DFT results

Ti₂Pd₃In₂ [No. 166] by r2SCAN => ⟨V_Bader⟩(Ti) 10.8 Å^3, ⟨V_Bader⟩(Pd) 20.5 Å^3, ⟨V_Bader⟩(In) 21.4 Å^3
Ca₃Ga₂ [No. 15] by r2SCAN => 4s orbital population per Ga atom (occupied states) 1.5, centroid of the occupied Ga 4s PDOS (EF = 0) -5.87 eV, 4p orbital population per Ga atom (occupied states) 3.2, centroid of the occupied Ga 4p PDOS (EF = 0) -1.38 eV
Mg₃ZrZn₄ [No. 123] by r2SCAN => CIELAB lightness 80, a* (CIELAB colour) 1, CIELAB b* 0.00, metric chroma C*ab 1
TiWCr [No. 107] by r2SCAN => formation energy from the elements 0.09 eV/atom
NiPtS₄ [No. 12] by r²SCAN+rVV10 => reflectance at a wavelength of 450 nm 48 %, reflectance at a wavelength of 550 nm 46 %, reflectance at a wavelength of 633 nm 48 %, reflectance at a wavelength of 650 nm 48 %
Pd₅Zn₂Si [No. 55] by r2SCAN => formation energy from the elements -0.60 eV/atom
RbBiGeS₄ [No. 14] by r²SCAN+rVV10 => E above hull 0.0 meV/atom, atomization energy per atom 3.59 eV/atom, crystallographic density Dx 4.37 g/cc, DFT+SOC formation energy -0.721 eV/atom; vs observed: RbBiGeS4 (monoclinic): density = 4.287 g/cm³ (153 K, calculated from X-ray cell)
RbRh(SeO₄)₂ [No. 148] by r²SCAN shifted to the HSE06 gap => direct absorption edge (α = 1 μm⁻¹) 4.01 eV, calculated absorption onset energy minus bandgap 0.15 eV, direct absorption edge (α = 10 μm⁻¹) 4.27 eV, direct contribution to the absorption coefficient at 589 nm 0.00 per μm, photovoltaic efficiency limit of a 0.5 μm film from direct optical transitions 0.0 %
Mn₃PS₈ [No. 166] by HSE06 => calculated minimum direct band gap 0.34 eV
PbGd₂I₂ [No. 164] by r²SCAN+rVV10 => electron effective mass mn* (density of states) 1.1 m₀, conduction band effective density of states Nc at 300 K 3.1e+19 cm⁻³, ΔE to next CB (same spin) 0.85 eV, hole mass 0.93 m₀, m*_DOS,h 2.0 m₀, effective valence band density of states (300 K) 7.1e+19 cm⁻³
Ca4ZnO5 [I4] by r2SCAN => basal-plane hole effective mass 8.4 m₀, hole effective mass along the c axis 1.2 m₀
K₂BaNpS₄ [No. 10] by r²SCAN+rVV10 => effective mass of electrons 9.50 m₀